Calculated properties

compound  symmetry  case  theory  remark  result
Si(100)-(2×1), with one OH and one H on each dimer, and every OH on the same side of the row versus amorphous SiO2 with 4.1 OH per nm²  -  initial uptake of HfCl4 with no inhibitor, precursor at 10 Pa  transition-state theory on rev-vdW-DF2//r2SCAN+rVV10 (no better than guessing on published processes)  this method missed its lab check on sticking probabilities; first steps on ideal surfaces, not a film's selectivity; one patch of a glass that a learned potential made; the slab has a lower form; this approach missed its lab check on selectivity  log10 of the uptake rate on hydroxylated Si over that on SiO2 (150 °C) -0.2; log10 of the uptake rate on hydroxylated Si over that on SiO2 (250 °C) -0.4; log10 of the uptake rate on hydroxylated Si over that on SiO2 (350 °C) -0.5
diamond cubic Si  Fd-3m  C on Si's site next to interstitial H, net spin 0 μB at charge +1 and 1 μB at charge 0  HISS  other motions may carry the capture; such barriers missed their lab check, and real ones can be far lower  Eb (Marcus), electron capture, q = +1 2.12 eV
SiBr4(ads) on clean Co(0001)  -  coverage 1.19 per nm², reacted: split into SiBr (on Co) and 3 × Br (on Co), 3 Br-Si bonds opened  r2SCAN+rVV10  this method missed its lab check; other products may be lower  reactive adsorption energy from the gas (negative if exothermic) -4.46 eV
C_Se in free-standing monolayer Janus 2H-WSSe  -  -  HSE  such sites, shapes and spins missed their lab check  net spin magnetic moment (q = 0) 0.0 μB; nearest-neighbor C–W distance in charge state 0 2.01 Å; Bader charge of the C atom in charge state 0 -1.05 e; net spin magnetic moment (q = -1) 1 μB; nearest-neighbor C–W distance in charge state -1 2.04 Å; Bader charge of the C atom in charge state -1 -1.11 e
gas-phase dissociative ionization e⁻ + c-C5HF7 → C5HF6 (SMILES F[C]1C(F)=CC(F)(F)C1(F)F) + F⁺ + 2 e⁻  -  parent molecule: 1,3,3,4,4,5,5-heptafluorocyclopentene  ωB97M-V//ωB97X-D3(BJ)  -  reaction threshold energy from thermochemistry at 0 K 21.93 eV
surface step SiH4* + Cl* → SiH3* + HCl* on the (110) face of tungsten  -  -  harmonic transition-state theory on rev-vdW-DF2  this method missed its lab check on barriers; only an estimate, as no saddle converged  common logarithm of the rate constant of the forward reaction in s⁻¹ per site, at 200 °C and unit coverages -8.4; common logarithm of the rate constant of the forward reaction in s⁻¹ per site, at 300 °C and unit coverages -4.4; common logarithm of the rate constant of the forward reaction in s⁻¹ per site, at 400 °C and unit coverages -1.6; log₁₀(k_−1/s⁻¹), reverse step, per site with θ = 1 for each reacting adsorbate, T = 300 °C 11.7
C6H6 on Mo(111)  -  -  rev-vdW-DF2  this method missed its lab check  surface binding energy of the adsorbate, Eb (negative if bound) -1.95 eV; E_form using CH4 gas and H2 gas as references 4.41 eV
Hf  P63/mmc  I2 stacking fault on (0001), under 2% tensile biaxial strain in the plane  PBEsol on r2SCAN geometries  not checked against measurements  fault energy per unit area 346 mJ/m²